Simulation summary

the CaO (100) [Fm-3m]/BeS (100) [F-43m] heterointerface was studied in r²SCAN+rVV10 with HSE06 band edges, where its valence band lineup (CaO measured from BeS) equals -1.55 eV and its conduction band lineup (CaO measured from BeS) equals -0.316 eV.
Within r²SCAN+rVV10 with HSE06 band edges, the Ta2O5 (111) [C2/c]/Ag2BaSnS4 (001) [I222] heterointerface is found to have a valence band lineup (Ta2O5 measured from Ag2BaSnS4) of -3.07 eV and a conduction band lineup (Ta2O5 measured from Ag2BaSnS4) of 0.301 eV.
Within r²SCAN+rVV10, Fm-3m Rh(111) on R-3m GaGeTe(0001) is found to have a shortest distance across the interface of 2.54 Å and an interfacial dipole energy of 0.912 eV.
Within r²SCAN+rVV10 with HSE06 band edges, 1L-Cu2WS4/1L-HfS2 (remark: this method failed a lab check: barrier for holes) is found to have a valence band lineup (HfS2 measured from Cu2WS4) of -0.503 eV.
Within r²SCAN+rVV10, bilayer SnBi2Se4 is found to have an out-of-plane interlayer stiffness of 35.6 GPa/nm, a shear stiffness Ks of 17.4 GPa/nm and a vdW gap between facing atomic planes of 2.78 Å.
the InP (100) [F-43m]/MgGeP2 (001) [I-42d] heterointerface was studied in r²SCAN+rVV10 with HSE06 band edges, where its valence band lineup (InP measured from MgGeP2) equals 0.232 eV and its conduction band lineup (InP measured from MgGeP2) equals -0.472 eV.
Within r²SCAN+rVV10 with HSE06 band edges, In (101) [I4/mmm] on CaHI (001) [P4/nmm] (remark: this method failed a lab check: a barrier's change between two metals on one substrate) is found to have a φBn of 1.10 eV and a φBp of 2.81 eV.
Within r²SCAN+rVV10, the SrNb4O6 (001) [P4/mmm]/NbO (100) [Pm-3m] interface is found to have a work of separation of 3.84 J/m^2, a shortest distance across the interface of 2.11 Å and a work function difference (SrNb4O6 minus NbO) of -0.261 eV.
Within HSE06+SOC, the ZnS0.6875Se0.0625Te0.25/Zn0.5Mg0.5S0.5Se0.5 heterojunction on a (001) Zn0.875Cd0.125Se substrate is found to have a conduction band lineup (Zn0.5Mg0.5S0.5Se0.5 measured from ZnS0.6875Se0.0625Te0.25) of 0.0782 eV, a valence band lineup (ZnS0.6875Se0.0625Te0.25 measured from Zn0.5Mg0.5S0.5Se0.5) of 0.905 eV, a calculated energy gap of ZnS0.6875Se0.0625Te0.25 of 2.20 eV and a calculated energy gap of Zn0.5Mg0.5S0.5Se0.5 of 3.19 eV.
Within r²SCAN+rVV10 with HSE06 band edges, Pnma TiSi(210) on Cmcm SnSe(010) (remark: this method failed a lab check: a barrier's change between two metals on one substrate) is found to have a φBn of 0.0260 eV and a φBp of 0.463 eV.
Within r²SCAN+rVV10 with HSE06 band edges, the MgAl2Se4 (0001) [R-3m]/Si (100) [Fd-3m] heterointerface, coincidence cell 3 is found to have a valence band lineup (MgAl2Se4 measured from Si) of -0.329 eV and a conduction band lineup (MgAl2Se4 measured from Si) of 0.513 eV.
Within r2SCAN, La8Pb5Ge (I-4) is found to have a ΔEf of -0.9 eV per atom.
Within r²SCAN+rVV10, the HfO2 (010) [Pbca]/CaSb2O6 (10-12) [P-31m] interface is found to have a work of separation of 1.65 J/m^2, a shortest distance across the interface of 1.96 Å and an interfacial dipole energy of -0.367 eV.
Within r²SCAN+rVV10 with HSE06 band edges, Al (110) [Fm-3m] on Na3PaF8 (110) [I4/mmm] (remark: this method failed a lab check: a barrier's change between two metals on one substrate) is found to have a φBn of 0.321 eV and a φBp of 5.99 eV.
Aem2 Bi2TeO5(100) on P4/nmm BiOCl(001) was studied in r²SCAN+rVV10, where its work of separation equals 0.275 J/m^2, its shortest distance across the interface equals 3.15 Å and its interfacial dipole energy equals 0.108 eV.
R-3m Bi3Se4(0001) on P63mc BeO(10-10) was studied in r²SCAN+rVV10 with HSE06 band edges (remark: this method failed a lab check: a barrier's change between two metals on one substrate), where its φBn equals 5.98 eV and its φBp equals 3.61 eV.